Computed values

formula; space group; system; theory; remark; result
Be₄Te₃Se; No. 38; biaxially strained by +1% in the (010) plane; SCAN+rVV10; -; "energy relative to the unstrained cell 1.423 meV/atom; mean in-plane stress, positive in tension 1.008 GPa"
Ba₃SnTi₂O₉; No. 164; -; DFT (PBEsol); doubtful; hole mass (harmonic mean over directions) 1.098 m_e